DFT results

FeMoTi2 in P4/mmm
functional: PET-OMat-S (machine-learned potential)
elastic constant C44: 43.45 GPa
Poisson's ratio (Hill average): 0.367
longitudinal speed of sound in a polycrystal: 5.817 km/s
transverse speed of sound in a polycrystal: 2.663 km/s
elastic Debye temperature: 366.9 K

Cu3CaS3 in R-3, neutral Cu-on-S antisite defect, supercell size: 28 atoms, reference: pure elements
functional: vdW-DF-C09
remark: doubtful: it includes the strain energy of another functional's geometry
defect formation energy: 3.27 eV

SiC2N4 in Pn-3m, C-site Co, on 1 of 16 sublattice sites
functional: DFT-LDA
calculated widest gap near the Fermi level: 2.703 eV
calculated gap between filled and empty levels: 0.018 eV

As5P in Aem2, freestanding sheet, number of layers: 1
functional: rev-vdW-DF2
remark: doubtful
electron affinity: 4.05 eV

Pd9Zr2Y in P4/mmm, neutral Zr-on-Pd antisite defect (site 1 of 4), 24-atom supercell
functional: HSE06 hybrid DFT
density of states within about 0.4 eV of the Fermi level: 0.328 states/eV per atom

Al3PtTi2 in P63/mmc
functional: EAM (force field)
remark: doubtful: it relaxed to a cell whose proportions differ from the given one's by over 8%
bulk modulus: 99 GPa

NbAg3Se2Te2 in Cmm2, neutral Ag-on-Nb antisite defect, 32-atom supercell
functional: DFT (PBEsol)
remark: doubtful: the moment doesn't fit the electron count, so bands are partly filled on this k-mesh
net spin moment of the cell: 0.668 μB
largest spin moment on one atom: 0.091 μB

CoCr3NbTa in P2/m
functional: BEEF-vdW
density of states within about 0.4 eV of the Fermi level: 1.231 states/eV per atom
spin polarisation near the Fermi level: -1.74 %
largest spin moment on one atom: 0.792 μB

Fe2Pd5Au in Pbam, neutral Au vacancy, 32-atom cell, from the pure elements
functional: MACE-MPA-0 (machine-learned potential)
defect formation energy: 1.37 eV

NaO(010) surface in Immm, film 14.5 angstroms in thickness
functional: DFT (PBEsol)
electron affinity: 2.21 eV

In4RbI5, thin (100)-oriented layer, thickness ≈ 11 Å, indexed as {310} in the underlying cubic cell, Li substituted for the outermost In
functional: HSEsol
calculated smallest direct gap: 2.539 eV

Ti3W4 in Fmm2, (010) surface, 11.3 Å film
functional: DFT (PBEsol)
work function: 4.70 eV